Task: estimate the rev-vdW-DF2 result for N2 over Ru(0001) partly covered by a (2×2) O adlayer of one-quarter monolayer in hcp threefold hollows (adsorbed without dissociation, 0.99/nm²).
Answer: shortest bond from adsorbate N to surface Ru 1.99 Å